Calculated properties

MgZrF6 in No. 225 (element: Mg, temperature: 800, vacancies: 2) was studied in PET-MAD corrected by r2SCAN+rVV10, by classical dynamics (remark: an upper limit), where its log10 of the Mg tracer diffusion coefficient (or its upper bound) at 800 K with 2% Mg vacancies, from MD with a DFT-corrected potential equals -7.79 cm²/s and its log₁₀ of the MD-simulated 800 K Mg ionic conductivity σ (Mg vacancy fraction 2%, DFT-corrected machine-learning potential, may be an upper limit) equals -2.92 S/cm.